Calculated properties

CaRh6P4 (P-6m2) by r2SCAN -> formation enthalpy -0.92 eV/atom
Ra2ScNbO6 (R-3m) by r2SCAN -> atomic volume 15.4 Å^3/atom
Lu3Y2P4 (R-3m) by PBE -> atomic volume 23.3 Å^3/atom
K3AlF6 (Fm-3m), start: r²SCAN by G0W0@r²SCAN -> smallest direct quasiparticle gap from G0W0 on top of r2SCAN 11.52 eV, smallest vertical gap minus band gap by single-shot GW on r2SCAN orbitals 0.00 eV